Ge5 Si1 Ti6 (C2) by GAM → volume per atom 15.3 Å³/atom
sodium hexafluoroiridate(IV) (P-31m) by PBEsol → D(E) averaged from about 0.2 eV below to about 0.2 eV above E<sub>F</sub> 0.838 states/eV per atom, spin polarization near the Fermi level -98.04 %, largest single-site spin moment (m<sub>max</sub>) 0.553 μB
D019 Ni<sub>3</sub>In by LDA → net magnetic moment μ 0.12 Bohr magnetons per atom
Zr2PdAu3Al2 (P3m1) by EAM (force field) → lowest optical-branch frequency at the BZ center (negative for an imaginary mode) 44.79 1/cm
Co1 Fe1 Ni1 V1 (Pmmm), 3 GPa by MACE-MPA-0 (machine-learned potential) → volume per atom 11.1 Å³/atom
ZrTeS4 (P2/m) by r2SCAN+D3(BJ) → direction-averaged hole mass m<sub>h</sub> (harmonic mean) 0.215 mₑ, VRH shear modulus G 23.48 GPa, E<sub>Hill</sub> 57.66 GPa, ν (Hill average) 0.228
K2LiScBr6 (I4/m), +0.75% biaxial strain in the (001) plane by HSE06 → a 7.456 angstrom, c-axis length 10.93 angstrom, mass density 3.331 g/cm^3, average nearest-neighbor distance 2.815 angstrom, shortest Br–neighbor distance in the first coordination shell 2.653 angstrom, maximum first-shell bond length around bromine 2.812 angstrom
Sc2Se3 (Fddd), +3% uniaxial strain along [001] by r2SCAN → volume per atom 24.7 Å³/atom
Bi1 In2 Se1 (P4/mmm) by HISS → calculated E<sub>g</sub> 0.00 eV
zirconium monotelluride (Fm-3m) by rMS-RPBEl → ΔH<sub>f</sub> -0.52 eV/atom
ordered Ga<sub>0.125</sub>Al<sub>0.875</sub>P<sub>0.25</sub>As<sub>0.75</sub> (Pm), ε<sub>biax</sub> = -1% in the (100) plane by PBEsol → volume per atom 22.0 Å³/atom
CsPbCO<sub>3</sub>H (P-6m2), 4.5 GPa by GLLB-SC → calculated minimum direct band gap 2.564 eV
ordered GeTe<sub>0.5</sub>S<sub>1.5</sub> (C2), -1% uniaxial strain parallel to [010] by HSE06 → volume per atom 27.5 Å³/atom
Ba1 Pt1 S6 Te1 (P312) by MACE-MPA-0 (machine-learned potential) → volume per atom 27.6 Å³/atom
Np (P4/nmm) by CHGNet 0.3.0 (machine-learned potential) (remark: doubtful: it relaxed to a cell whose proportions differ from the given one's by over 8%) → lowest optical-branch frequency at the BZ center (negative for an imaginary mode) 24.77 1/cm
Mg3ZnSeS2Te (Fmm2) by PBEsol → volume per atom 24.8 Å³/atom
Co1 Sc1 Si2 Zr1 (C2/m) by TPSS → D(E) averaged from about 0.2 eV below to about 0.2 eV above E<sub>F</sub> 0.554 states/eV per atom
Mo2 Nb2 Ta1 W6 (Cm), ε<sub>biax</sub> = -3% in the (100) plane by TASK → D(E) averaged from about 0.4 eV below to about 0.4 eV above E<sub>F</sub> 0.395 states/eV per atom
ordered Hf<sub>0.2</sub>Ti<sub>0.8</sub>N (Immm), -0.5% uniaxial strain parallel to [010] by PET-OMat-S (machine-learned potential) → strain-induced change in total energy 0.400 meV atom⁻¹, applied uniaxial stress (σ > 0 for tension) -2.495 GPa
Se2 Sn1 Zn1, nanosheet by r2SCAN → calculated minimum direct band gap 1.686 eV
ordered CuSn<sub>0.5</sub>Si<sub>0.5</sub>F<sub>6</sub> (P-1) by r2SCAN → volume per atom 11.9 Å³/atom
Ba4 S1 Sb2 (I4/mmm) by PET-MAD-S 1.6 (machine-learned potential) → ΔH<sub>f</sub> -1.54 eV/atom
U2 W1 (I4/mmm) by MACE-MPA-0 (machine-learned potential) → ΔH<sub>f</sub> 0.21 eV/atom
ordered Mg<sub>0.6</sub>Hg<sub>0.4</sub>S<sub>0.2</sub>Te<sub>0.8</sub> (R3m) by r2SCAN → bulk modulus B 41 GPa